First-principles data

Q: What does r2SCAN give for Y on the Hf site in C11b HfPd₂ (under +2.4% of biaxial strain in the (001) plane, 20% Y)?
A: The density of states within about 0.4 eV of the Fermi level is 0.560 states/eV per atom.

Q: What does rev-vdW-DF2 give for a sheet of GeBiSbSe4 (space group R3m) (1 layer)?
A: The energy of formation is -0.2 eV per atom.

Task: estimate the rVV10 result for a neutral N monovacancy (site 1 of 6) in AlB₅N₆ (space group Cm) (36-atom cell, from the pure elements).
Answer: defect formation energy 6.7 eV

Task: estimate the r2SCAN result for Ge substituting for Ga in Hf5Ga3 (space group P63/mcm) (8.33% Ge).
Answer: density of states within about 0.4 eV of the Fermi level 0.601 states/eV per atom

Task: estimate the LDA result for MnSb2Se4 (space group C2/m).
Answer: largest spin moment on one atom 4.560 μB

Task: estimate the PBEsol result for the (010) surface of M'-YTaO4 (space group P2/c) (5.4 Å film).
Answer: electron affinity 3.0 eV

Q: What does MACE-MPA-0 (machine-learned potential) give for SiGeO4 (space group P63)?
A: The volume is 17 Å³ per atom.

Task: estimate the PBE result for the (100) Co₂GeSi surface (space group P2₁) (17.9 Å film).
Answer: computed band gap 0.0 eV